With r2SCAN+rVV10, we obtain for a single Zr adatom on monolayer 1T-HfS2 (remark: may depend on the cell and k-mesh) a distance to the nearest S atom (at the easiest hop's saddle) of 2.39 Å, a height above the clean surface's outermost atom (at the easiest hop's saddle) of 1.01 Å, a Bader charge (at the easiest hop's saddle) of 1.41 e and a magnitude of its Hirshfeld spin moment (at the easiest hop's saddle) of 0.34 μB.
Calculations on a single Mg adatom on monolayer 1T-ZrS2 with r2SCAN+rVV10 (remark: may depend on the cell and k-mesh) yield a distance to the nearest S atom (at the easiest hop's saddle) of 2.29 Å, a height above the clean surface's outermost atom (at the easiest hop's saddle) of 1.21 Å, a Bader charge (at the easiest hop's saddle) of 1.66 e and a magnitude of its Hirshfeld spin moment (at the easiest hop's saddle) of 0.02 μB.